r²SCAN gives orthorhombic CdF6Th in Cmmm, No. 65 a net spin moment of 0.00 μB/atom.